Within the study of adsorption in HSE06+D4 (starting from r2SCAN's structures), the (100) surface plane of ordered Nb$_{3}$In$_{0.5}$Al$_{0.5}$ in Pm$\bar{3}$, No. 200 is found to have an energy of adsorption of hydrogen from D4-corrected HSE06 of -1.18 eV.